DFT results

crystal  symmetry  experiment  functional  result
LiLa₂FeO₆  No. 148  -  r2SCAN+rVV10  net magnetic moment μ 0.00 μB/atom
Ruddlesden-Popper SrLa₂Al₂O₇  No. 139  bulk modulus 137 GPa  r2SCAN meta-GGA  bulk modulus 177 GPa